{"compound": "rhombohedral Li4TaBiNb2O12", "space_group": "R3", "system": "under uniaxial strain of -3% in the [0001] direction", "method": "PBEsol", "remark": "doubtful", "hole effective mass (harmonic mean over directions) [m_0]": 5.439}
{"compound": "vacancy-ordered double perovskite Cs2PtCl6", "space_group": "Fm-3m", "system": "+1.5% biaxial strain in the (001) plane", "method": "GLLB-SC", "remark": "doubtful", "hole effective mass (harmonic mean over directions) [m_0]": 4.326}
{"compound": "InGaAlAs3", "space_group": "Imm2", "method": "PBEsol", "hole effective mass (harmonic mean over directions) [m_0]": 0.087}
{"compound": "trigonal ordered AlAs0.25Sb0.75", "space_group": "P3m1", "method": "rSCAN", "hole effective mass (harmonic mean over directions) [m_0]": 0.235}
{"compound": "SnHf2SiO8", "space_group": "Cmm2", "method": "PBEsol", "hole effective mass (harmonic mean over directions) [m_0]": 1.965}
{"compound": "orthorhombic cadmium metastannate (CdSnO3)", "space_group": "Pnma", "method": "PBE+D3(BJ)", "hole effective mass (harmonic mean over directions) [m_0]": 1.897}
{"compound": "tetragonal CLLC (Cs2LiLaCl6)", "space_group": "P4/mmm", "method": "PBE+D3", "remark": "doubtful", "hole effective mass (harmonic mean over directions) [m_0]": 4.149}
{"compound": "tetragonal ordered AlAs0.5Sb0.5", "space_group": "P-4m2", "method": "PBE", "hole effective mass (harmonic mean over directions) [m_0]": 0.190}
{"compound": "beta-germanium nitride", "space_group": "P6_3/m", "system": "+3% biaxial strain parallel to (0001)", "method": "PBE", "remark": "doubtful", "hole effective mass (harmonic mean over directions) [m_0]": 2.495}
{"compound": "orthorhombic ordered Pb2GeSe2Te0.5S0.5", "space_group": "Amm2", "system": "fixed Pb4Sn2Se4TeS cell", "method": "PBEsol", "hole effective mass (harmonic mean over directions) [m_0]": 0.280}
{"compound": "rhombohedral magnesium titanate (MgTiO3)", "space_group": "R3m", "method": "r2SCAN", "hole effective mass (harmonic mean over directions) [m_0]": 1.488}
{"compound": "GeSb2STe3", "system": "2D slab", "method": "PBE", "remark": "doubtful: the k-points may have missed a band edge, or a crossing of bands", "hole effective mass (harmonic mean over directions) [m_0]": 0.229}
{"compound": "monoclinic silica (SiO2)", "space_group": "C2", "system": "under uniaxial strain of -1% in the [010] direction", "method": "optB88-vdW", "remark": "doubtful", "hole effective mass (harmonic mean over directions) [m_0]": 4.807}
{"compound": "monoclinic ordered Sn0.25Si0.25Ge0.5O2", "space_group": "P2/m", "system": "+1.12% [001]/[010] shear strain", "method": "r2SCAN+D3(BJ)", "remark": "doubtful: the differences between the cells may be largely numerical noise or rounding", "hole effective mass (harmonic mean over directions) [m_0]": 1.480}
{"compound": "monoclinic ordered Ge1.5Si1.5N4", "space_group": "C2", "system": "+2% biaxial (010) strain at constant perpendicular cell length", "method": "LDA", "remark": "doubtful", "hole effective mass (harmonic mean over directions) [m_0]": 1.456}
{"compound": "tetragonal LaLuGa2O6", "space_group": "I-42m", "method": "r2SCAN", "remark": "doubtful", "hole effective mass (harmonic mean over directions) [m_0]": 1.045}
{"compound": "trigonal ordered Ga0.5Al0.5P", "space_group": "P3m1", "system": "under uniaxial strain of -1.6% in the [0001] direction", "method": "BLYP", "hole effective mass (harmonic mean over directions) [m_0]": 0.398}
{"compound": "TiSiC2", "space_group": "R3m", "method": "PW91", "hole effective mass (harmonic mean over directions) [m_0]": 1.408}
{"compound": "monoclinic Hf3SnO8", "space_group": "P2/m", "system": "under 3 GPa", "method": "WC", "hole effective mass (harmonic mean over directions) [m_0]": 1.738}
{"compound": "OsO4", "space_group": "C2/c", "method": "r2SCAN+D3(BJ)", "remark": "doubtful", "hole effective mass (harmonic mean over directions) [m_0]": 4.279}
{"compound": "rhombohedral ordered In0.5GaAl0.5O3", "space_group": "R3", "method": "PBEsol", "remark": "doubtful", "hole effective mass (harmonic mean over directions) [m_0]": 1.666}
{"compound": "cubic Ba2ZnMoO6", "space_group": "Fm-3m", "system": "-2.25% biaxial (001) strain at constant perpendicular cell length", "method": "PBEsol", "remark": "doubtful", "hole effective mass (harmonic mean over directions) [m_0]": 0.737}
{"compound": "MgZn7O8", "space_group": "Pm", "system": "-0.8% uniaxial strain along [010]", "method": "LDA", "hole effective mass (harmonic mean over directions) [m_0]": 0.558}
{"compound": "monoclinic GeSi2N4", "space_group": "Pm", "system": "under uniaxial strain of +1.6% in the [001] direction", "method": "GFN1-xTB (tight binding)", "hole effective mass (harmonic mean over directions) [m_0]": 2.059, "E_strained − E_unstrained [meV per atom]": 1.841, "stress along the uniaxial loading direction (positive for tension) [GPa]": 3.170}
{"compound": "rhombohedral ScAgSe2", "space_group": "R3m", "system": "fixed ScAgS2 cell", "method": "mBJ", "hole effective mass (harmonic mean over directions) [m_0]": 0.367}
{"compound": "monoclinic ordered Mg0.5Zn0.5GeO3", "space_group": "Cm", "method": "PBE", "remark": "doubtful", "hole effective mass (harmonic mean over directions) [m_0]": 1.970}
{"compound": "Ta2O5", "space_group": "Cmmm", "system": "+1% biaxial strain in the (001) plane, other dimensions held", "method": "mBJ", "remark": "doubtful", "hole effective mass (harmonic mean over directions) [m_0]": 2.696}
{"compound": "GeSSe", "system": "2D slab, biaxial in-plane strain ε = +3%", "method": "PBEsol", "remark": "doubtful: the gap is so narrow that the bands may be inverted", "hole effective mass (harmonic mean over directions) [m_0]": 0.390}
{"compound": "ordered MoSe1.75S0.25", "system": "2D slab, biaxial in-plane strain ε = +2%", "method": "PBEsol", "hole effective mass (harmonic mean over directions) [m_0]": 0.585, "E_strained − E_unstrained [meV per atom]": 9.946, "mean in-plane 2D stress (positive = tensile) [N/m]": 2.676}
{"compound": "orthorhombic ordered PbZr0.5Ti0.5O3", "space_group": "Pmm2", "method": "WC", "remark": "doubtful", "hole effective mass (harmonic mean over directions) [m_0]": 0.511}
{"compound": "trigonal InGaAlP3", "space_group": "P3m1", "method": "PBE+D3(BJ)", "hole effective mass (harmonic mean over directions) [m_0]": 0.280}
{"compound": "rhombohedral Li7TaO6", "space_group": "R3", "system": "+1.5% biaxial strain parallel to (0001)", "method": "PBE", "hole effective mass (harmonic mean over directions) [m_0]": 1.191, "E_strained − E_unstrained [meV per atom]": 2.212, "average in-plane stress (tensile positive) [GPa]": 2.436}